- Σ = 27 (552) molybdenum grain boundary: PET-MAD (a learned potential) γGB 1.98 J m⁻², grain boundary excess volume 0.240 Å
- Σ5 (100) twist grain boundary in Cu (structure 2): PET-MAD (a learned potential) γGB 1.06 J m⁻², grain boundary excess volume 0.428 Å